crystal & space group & case & theory & remark & E$_{form}$ [eV] \\
\hline
Cu$_2$Cr$_3$SbSe$_8$ & R$\bar{3}$m & neutral vacancy on the Se sublattice (next to 2 Cr, 1 Cu and 1 Sb), 28-atom supercell, elemental reference states & PBEsol & - & 1.97 \\
Mg$_{12}$AuIn$_3$ & P4/mmm & neutral vacancy on the Mg sublattice (site 2 of 5), 32-atom supercell, elemental reference states & OFR2 & doubtful: it includes the strain energy of another functional's geometry & 0.77 \\
ordered In$_{0.5}$Ga$_{0.5}$Se & P3m1 & neutral vacancy on the Se sublattice (site 4 of 4), 32-atom supercell, elemental reference states & LDA & doubtful: it includes the strain energy of another functional's geometry & 2.18 \\
Ba$_2$BiTaO$_6$ & R$\bar{3}$ & neutral vacancy on the O sublattice, 40-atom supercell, elemental reference states & MACE-MPA-0 (machine-learned potential) & - & 4.50 \\
La$_3$Rh$_9$P$_2$ & P$\bar{3}$m1 & neutral vacancy on the P sublattice, 28-atom supercell, elemental reference states & r²SCAN+SOC & doubtful: it includes the strain energy of another functional's geometry & 3.88 \\
Nb6Mo5Mn & Immm & neutral Mo vacancy (site 3 of 3), 24-atom cell, from the pure elements & r2SCAN & - & 2.74 \\
Ga$_4$Al$_3$Sb$_7$ & R3 & neutral antisite Al on the Sb sublattice (next to 1 Al and 3 Ga), 28-atom supercell, elemental reference states & PBEsol & - & 1.87 \\
Ti$_2$CGe MAX phase & P6$_3$/mmc & neutral C self-interstitial, 32-atom supercell, elemental reference states & SevenNet-0 (machine-learned potential) & - & 1.47 \\
Sc$_3$Hf$_5$N$_8$ & R$\bar{3}$m & neutral antisite Hf on the Sc sublattice, 32-atom supercell, elemental reference states & PET-OMAD-S (machine-learned potential) & - & 0.62 \\
LaAg3Zn2 & P6/mmm & neutral Ag-on-Zn antisite, 36-atom cell, from the pure elements & PET-MAD-S 1.6 (machine-learned potential) & - & 0.37 \\
YCo$_2$Zn & R3m & neutral Zn self-interstitial, 32-atom supercell, elemental reference states & r2SCAN & - & 0.90 \\
ordered Mg$_{0.875}$Zn$_{0.125}$ & P3m1 & neutral vacancy on the Mg sublattice (site 3 of 3), 72-atom simulation cell, Mg-rich chemical potentials & PBEsol & - & 0.78 \\
MgZr6Sn & P-6m2 & neutral Zr vacancy (site 2 of 2), 24-atom cell, from the pure elements & LDA & doubtful: it includes the strain energy of another functional's geometry & 2.39 \\
Mo$_3$RuFe$_8$ & P3m1 & neutral vacancy on the Fe sublattice (site 4 of 4), 36-atom supercell, elemental reference states & r2SCAN & doubtful: it includes the strain energy of another functional's geometry & 0.51 \\
VPdS$_2$ & P$\bar{6}$m2 & neutral antisite S on the Pd sublattice, 36-atom supercell, elemental reference states & SevenNet-0 (machine-learned potential) & - & 0.45 \\
CdZn$_2$STe$_2$ & I$\bar{4}$m2 & neutral vacancy on the Te sublattice, 30-atom supercell, elemental reference states & HSE06 & - & 2.29 \\
La$_2$Ir$_4$GeAs$_3$ & P$\bar{4}$m2 & neutral vacancy on the La sublattice, 30-atom supercell, elemental reference states & r²SCAN+SOC & doubtful: it includes the strain energy of another functional's geometry & 4.74 \\
V$_2$CSi & P6$_3$/mmc & neutral vacancy on the Si sublattice, 32-atom supercell, elemental reference states & HSE06 & doubtful: it includes the strain energy of another functional's geometry & 2.11 \\
TiSiO$_4$ & F$\bar{4}$3m & neutral vacancy on the Si sublattice, 24-atom supercell, elemental reference states & WC & - & 15.80 \\
Ba$_3$RuN$_3$ & P6$_3$/m & neutral vacancy on the Ru sublattice, 28-atom supercell, elemental reference states & r2SCAN & - & 3.14 \\
Cd$_2$HgSe$_2$Te & Cm & neutral antisite Te on the Se sublattice (next to 3 Cd and 1 Hg), 36-atom supercell, elemental reference states & r2SCAN & - & 0.36 \\
Zn3Sn2O7 & Cmc21 & neutral H interstitial, 48-atom cell, from the pure elements & PBEsol & - & 0.15 \\
AgBiW$_2$O$_8$ & I$\bar{4}$ & neutral O self-interstitial, 24-atom supercell, elemental reference states & HSE06 & doubtful: it includes the strain energy of another functional's geometry & 3.49 \\
MgGa$_2$HfO$_6$ & R3 & neutral interstitial Cu atom, 40-atom supercell, elemental reference states & r2SCAN & - & 5.51 \\